Simulation summary

Task: estimate the transition-state theory on r2SCAN+rVV10 result for the reaction GaMe3 → C3H8Ga* + H* (by C-H scission; GaMe3 = trimethylgallium) at a full inhibitor layer of butanethiol (bound by BuSH → C4H9S* + ½ H2; 5.9 per nm²) on clean (110) surface of molybdenum (1.54 nm² cell, gas at 10 Pa) (remark: not checked against measurements; an unconfirmed saddle; assumes that the H is carried off; with estimated vibrations).
Answer: log10 of the net rate per site in s⁻¹, ignoring competing reactions (150 °C) -23.9, log10 of the net rate per site in s⁻¹, ignoring competing reactions (250 °C) -19.6 and log10 of the net rate per site in s⁻¹, ignoring competing reactions (350 °C) -16.6

Q: What does transition-state theory on rev-vdW-DF2//r2SCAN+rVV10 give for the reaction O-H* + MoCl5 → O-MoCl4* + HCl at a full inhibitor layer of bis(dimethylamino)dimethylsilane (bound by SiMe2(NMe2)2 + H* → SiC4H12N* + C2H7N; 2.1 per nm²) on a-SiO₂ (4.1 OH/nm²) (1.45 nm² cell, gas at 10 Pa) (remark: not checked against measurements; one patch of a glass that a learned potential made; the slab has a lower form; with estimated vibrations)?
A: The log10 of the net rate per site in s⁻¹, ignoring competing reactions (250 °C) is -5.0, the log10 of the net rate per site in s⁻¹, ignoring competing reactions (400 °C) is -4.2 and the log10 of the net rate per site in s⁻¹, ignoring competing reactions (550 °C) is -3.6.

Q: What does transition-state theory on optB88-vdW//r2SCAN+rVV10 give for the reaction HfCp(NMe2)3 → Hf(C5H5)(NMe2)2* + NMe2* (HfCp(NMe2)3 = (cyclopentadienyl)tris(dimethylamido)hafnium) on a-HfO₂ (6.7 OH/nm²) (1.19 nm² cell, gas at 10 Pa) (remark: r2SCAN+rVV10 missed its lab check on sticking probabilities; a higher saddle may lie on the way; includes a rearrangement of the surface; no saddle was found; one patch of a glass that a learned potential made; the path is probably at a poor site; the product can fall back, so it assumes a further step that takes 1 s; with estimated vibrations)?
A: The log10 of the net rate per site in s⁻¹, ignoring competing reactions (150 °C) is -4.2, the log10 of the net rate per site in s⁻¹, ignoring competing reactions (250 °C) is -6.8, the log10 of the net rate per site in s⁻¹, ignoring competing reactions (350 °C) is -9.0 and the log10 of the net rate per site in s⁻¹, ignoring competing reactions (450 °C) is -10.6.

Q: What does transition-state theory on r2SCAN+rVV10 give for the reaction [C2H3O2]* + Ru(EtCp)(NC4H4) → EtCp* + [C2H3O2]Ru(NC4H4) (Ru(EtCp)(NC4H4) = (ethylcyclopentadienyl)(pyrrolyl)ruthenium) at a full inhibitor layer of acetic acid (bound by AcOH + NH2* → C2H3O2* + NH3; 4.3 per nm²), less one molecule per cell, on NH₂/NH-terminated amorphous Si₃N₄ (4.3 NH₂/nm², 4.3 NH/nm²) (1.16 nm² cell, gas at 10 Pa) (remark: not checked against measurements; from a constrained structure, not a true saddle; its edge-sharing tetrahedra may be unusually reactive; one patch of a glass that a learned potential made; the final products' energy is unknown; the slab has a lower form; with estimated vibrations)?
A: The log10 of the net rate per site in s⁻¹, ignoring competing reactions (150 °C) is -52.6, the log10 of the net rate per site in s⁻¹, ignoring competing reactions (250 °C) is -42.9 and the log10 of the net rate per site in s⁻¹, ignoring competing reactions (350 °C) is -36.3.

Q: What does transition-state theory on optB88-vdW//r2SCAN+rVV10 give for the reaction CCTBA → Co2(CO)6* + C6H10* (CCTBA = dicobalt hexacarbonyl tert-butylacetylene) on clean (0001) surface of ruthenium (1.01 nm² cell, gas at 10 Pa) (remark: r2SCAN+rVV10 missed its lab check on sticking probabilities; a higher saddle may lie on the way; crowded by its periodic images; other bonds change too; the adsorbed molecule has a nearly broken bond; the product can fall back, so it assumes a further step that takes 1 s; the saddle covers only part of the step; the saddle may be that of another motion; with estimated vibrations)?
A: The log10 of the net rate per site in s⁻¹, ignoring competing reactions (150 °C) is 4.1, the log10 of the net rate per site in s⁻¹, ignoring competing reactions (250 °C) is 4.0, the log10 of the net rate per site in s⁻¹, ignoring competing reactions (350 °C) is 3.9 and the log10 of the net rate per site in s⁻¹, ignoring competing reactions (450 °C) is 3.7.

Q: What does transition-state theory on rev-vdW-DF2//r2SCAN+rVV10 give for the reaction Mo(NMe2)4 → Mo(NMe2)3* + NMe2* (Mo(NMe2)4 = tetrakis(dimethylamido)molybdenum) at a full inhibitor layer of (dimethylamino)trimethylsilane (bound by SiMe3(NMe2) → SiC5H14N* + ½ H2; 2.0 per nm²) on clean (110) surface of tungsten (1.48 nm² cell, gas at 10 Pa) (remark: not checked against measurements; a product has no bond to the surface, and might desorb; the inhibitors move aside, over an unknown barrier; the product can fall back, so it assumes a further step that takes 1 s; with estimated vibrations)?
A: The log10 of the net rate per site in s⁻¹, ignoring competing reactions (150 °C) is -29.7, the log10 of the net rate per site in s⁻¹, ignoring competing reactions (250 °C) is -25.7 and the log10 of the net rate per site in s⁻¹, ignoring competing reactions (350 °C) is -24.3.

Task: estimate the transition-state theory on r2SCAN+rVV10 result for the reaction RuO4 → RuO3* + O* at a full inhibitor layer of pyrrole (bound by pyrrole → C4H4N* + ½ H2; 4.0 per nm²), less one molecule per cell, on clean (111) surface of copper (1.48 nm² cell, gas at 10 Pa) (remark: not checked against measurements; a structure isn't fully relaxed; the product can fall back, so it assumes a further step that takes 1 s; with estimated vibrations).
Answer: log10 of the net rate per site in s⁻¹, ignoring competing reactions (150 °C) -7.6, log10 of the net rate per site in s⁻¹, ignoring competing reactions (250 °C) -6.0 and log10 of the net rate per site in s⁻¹, ignoring competing reactions (350 °C) -4.9

Q: What does transition-state theory on optB88-vdW//r2SCAN+rVV10 give for the reaction O-H* + TiCl4 → O-TiCl3* + HCl at a full inhibitor layer of bis(dimethylamino)dimethylsilane (bound by SiMe2(NMe2)2 + H* → SiC4H12N* + C2H7N; 2.0 per nm²), less one molecule per cell, on a-TiO₂ (4.1 OH/nm²) (1.46 nm² cell, gas at 10 Pa) (remark: not checked against measurements; one patch of a glass that a learned potential made; with estimated vibrations)?
A: The log10 of the net rate per site in s⁻¹, ignoring competing reactions (150 °C) is 4.3, the log10 of the net rate per site in s⁻¹, ignoring competing reactions (250 °C) is 4.2 and the log10 of the net rate per site in s⁻¹, ignoring competing reactions (350 °C) is 4.0.

Q: What does transition-state theory on rev-vdW-DF2//r2SCAN+rVV10 give for the reaction [C5H7O2]* + RuCp2 → C5H5* + [C5H7O2]Ru(C5H5)* (RuCp2 = bis(cyclopentadienyl)ruthenium) at a full inhibitor layer of acetylacetone (enol) (bound by Hacac → C5H7O2* + ½ H2; 3.4 per nm²), less one molecule per cell, on bare TiN(100) (1.78 nm² cell, gas at 10 Pa) (remark: not checked against measurements; from a constrained structure, not a true saddle; the final products' energy is unknown; with estimated vibrations)?
A: The log10 of the net rate per site in s⁻¹, ignoring competing reactions (150 °C) is -55.4, the log10 of the net rate per site in s⁻¹, ignoring competing reactions (250 °C) is -44.7 and the log10 of the net rate per site in s⁻¹, ignoring competing reactions (350 °C) is -37.5.

Task: estimate the transition-state theory on HSE06-D3(BJ)//r2SCAN+rVV10 result for the reaction MoCl5 → MoCl4* + Cl* at a full inhibitor layer of methanesulfonic acid (bound by MeSO3H + OH* → CH3SO3* + H2O; 3.6 per nm²) on amorphous Al2O3 with 7.2 OH per nm² (1.11 nm² cell, gas at 10 Pa) (remark: not checked against measurements; a surface atom is drawn up, over an unknown barrier; one patch of a glass that a learned potential made; the product can fall back, so it assumes a further step that takes 1 s; the slab has a lower form; with estimated vibrations).
Answer: log10 of the net rate per site in s⁻¹, ignoring competing reactions (250 °C) -18.7, log10 of the net rate per site in s⁻¹, ignoring competing reactions (400 °C) -15.1 and log10 of the net rate per site in s⁻¹, ignoring competing reactions (550 °C) -12.9

Task: estimate the transition-state theory on ωB97M-V//r2SCAN+rVV10 result for the reaction O-H* + Hf(NMe2)4 → O-Hf(NMe2)3* + HNMe2 (Hf(NMe2)4 = tetrakis(dimethylamido)hafnium) at a full inhibitor layer of ethanol (bound by EtOH + OH* → C2H5O* + H2O; 4.5 per nm²), less one molecule per cell, on hydroxylated m-ZrO₂(1̄11) with 4.5 × 10¹⁴ bridging OH/cm² (1.33 nm² cell, gas at 10 Pa) (remark: not checked against measurements; with estimated vibrations).
Answer: log10 of the net rate per site in s⁻¹, ignoring competing reactions (150 °C) 4.1, log10 of the net rate per site in s⁻¹, ignoring competing reactions (250 °C) 4.1 and log10 of the net rate per site in s⁻¹, ignoring competing reactions (350 °C) 3.8